We ran r²SCAN+rVV10 on the reaction F* + H* → HF(g) (recombinative desorption) at the two atoms of one dimer (Ge-F and Ge-H) on 2×1-reconstructed Ge(001), otherwise Cl-terminated (2.56 nm² supercell) and found that its zero-point energy difference between transition state and initial state is -0.08 eV and its zero-point energy correction to the reaction energy to the separated products is -0.01 eV.
When the reaction SiH4(g) + Cl* → SiH3* + HCl(g) (exchange with a surface group; the two bonds swap partners) at a surface Si atom on (111)-oriented Si surface capped with Cl atoms (cell area 1.15 nm²) is calculated with r²SCAN+rVV10, the change in zero-point energy from the adsorbed initial state to the transition state is -0.07 eV, the zero-point correction to ETS − E(separated reactants) is -0.05 eV, the zero-point vibrational energy (ZPVE) correction to the adsorption energy prior to reaction is 0.02 eV and the change in zero-point energy from isolated reactants to isolated products is -0.01 eV.
When the reaction H(g) + NH2* → NH* + H2(g) (abstraction by a radical) at a surface Si atom on otherwise H-covered 4H-SiC(0001) (a neighbouring Si bears H, 0.98 nm² cell) is calculated with r²SCAN+rVV10, the change in activation energy on including ZPE, with the adsorbed state as the initial state is -0.04 eV, the zero-point vibrational contribution to the energy of the activated complex, relative to the separated reactants is -0.02 eV and the ZPE contribution to the adsorption energy of the precursor state before reaction is 0.02 eV.
We ran r²SCAN+rVV10 on the etch step (*O)SiF3 + CH3F(g) → *OCH3 + SiF4(g) (CH3F breaking the last Si-O back bond; once the site has reacted with 1 HF) on hydroxylated α-quartz SiO2(0001) (9.7 geminal silanols/nm²) (cell area 1.44 nm²) (remark: other bonds change too) and found that its ΔE_ZPE, adsorbed reactant to TS is 0.01 eV, its zero-point energy difference, transition state minus isolated reactants is 0.04 eV and its zero-point contribution to ΔE_rxn from separated reactants to separated products is 0.04 eV.
When the etch step (*Ge)2(*SiF)GeF → (*Ge)2GeF2 + *Si (F moving from its neighbour; once the site has reacted with 1 F2) on bare p(2×2)-reconstructed Si0.5Ge0.5(100) with buckled dimers (cell area 1.22 nm²) is calculated with r²SCAN+rVV10 (remark: one random arrangement of the alloy), the zero-point energy change from initial to transition state is -0.04 eV and the zero-point correction to the reaction energy is -0.03 eV.
We ran r²SCAN+rVV10 on the reaction GaCl3(g) + H* → GaCl2* + HCl(g) (exchange with a surface group; the molecule's Cl atom bonds to the surface group's H atom, and the rest of the molecule stays on the surface) at a surface P atom on H-covered InP(001)-2×2 (1.39 nm² periodic cell with one H atom on every dimer) (remark: the saddle may be that of another motion) and found that its change in activation energy on including ZPE, with the adsorbed state as the initial state is -0.04 eV and its zero-point vibrational contribution to the energy of the activated complex, relative to the separated reactants is -0.03 eV.
When the reaction C2H5* + H* → C2H6(g) (recombinative desorption) at two neighbouring top atoms (Al-C2H5 and Al-H) on otherwise hydrogen-covered AlN(0001) surface (H on 3 of every 4 surface atoms, 1.00 nm² slab cell) is calculated with r²SCAN+rVV10 (remark: the saddle covers only part of the step), the zero-point energy difference between transition state and initial state is -0.08 eV.
We ran r²SCAN+rVV10 on the ligand transfer F* + Hhfac → hfac* + HF, which hands hfac to a top Zr atom (originally bonded to 6 F) on ZrF4 (β polymorph), (-111) surface (1.80 nm² supercell) and found that its ZPE(TS) − ZPE(adsorbed state) is -0.06 eV, its zero-point contribution to the energy of the transition state above the separated reactants is -0.04 eV, its zero-point energy contribution to the adsorption energy prior to reaction is 0.02 eV and its zero-point vibrational energy correction to the overall reaction energy, separated reactants to separated products is -0.09 eV.
When the reaction CH3* → CH2* + H* (decomposition of an adsorbed fragment; the group's H moves to a surface N atom that is three or more bonds from its site, and its C atom bonds to a surface In atom that is two bonds from its site) at two bonded surface atoms (In-CH3 and N-H) on otherwise clean InN(10-10) surface (1.61 nm² supercell) is calculated with r²SCAN+rVV10 (remark: its electronic state is in doubt), the zero-point energy difference between transition state and initial state is -0.15 eV.
We ran r²SCAN+rVV10 on the etch step *InF4 + HCl(g) → *InF4-Cl + H (on 1 F) (HCl splitting its H-Cl bond) on fluorinated bixbyite In2O3(111) (F: 10.1 nm⁻²) (cell area 1.78 nm²) (remark: the surface has many forms, and lower ones may exist) and found that its ΔE_ZPE, adsorbed reactant to TS is -0.01 eV, its zero-point energy difference, transition state minus isolated reactants is 0.03 eV and its zero-point contribution to the adsorption energy of the reactant is 0.04 eV.
When the reaction MoCl5 → MoCl4* + Cl* (dissociative adsorption) on bare Ir(111) (1.02 nm² cell) is calculated with r²SCAN+rVV10, the change in activation energy on including ZPE, with the adsorbed state as the initial state is -0.01 eV, the zero-point vibrational contribution to the energy of the activated complex, relative to the separated reactants is 0.02 eV, the ZPE contribution to the adsorption energy of the precursor state before reaction is 0.03 eV and the zero-point energy correction to the reaction energy from the separated reactants to the product is 0.02 eV.
When the etch step (*C)CH3 + H(g) → *C• + CH4(g) (H• breaking the last C-C back bond; once the site has reacted with 2 H2) on dimerized diamond(100)-(2×1) surface with a full monolayer of H, one per dimer atom (1.01 nm² supercell) is calculated with r²SCAN+rVV10, the ZPE(TS) − ZPE(adsorbed state) is -0.03 eV, the zero-point contribution to the energy of the transition state above the separated reactants is 0.00 eV, the zero-point energy contribution to the adsorption energy prior to reaction is 0.02 eV and the zero-point vibrational energy correction to the overall reaction energy, separated reactants to separated products is 0.08 eV.